| formula | system | theory | quadrupole coupling eQVzz/h of ⁶⁹Ga [MHz] | net spin on the atom (in its Voronoi cell) [electrons] |
|---|---|---|---|---|
| wurtzite gallium(III) nitride | complex formed by a gallium vacancy and substitutional beryllium on the gallium site (V_Ga–Be_Ga), charge -1, spin 3/2, about C1 symmetry, nucleus: Ga with 4 N at 1.92 to 1.95 Å, 5.23 Å from the atom with the most spin | DD-PBE0 on HSE06 geometries | 9.60 | -0.005 |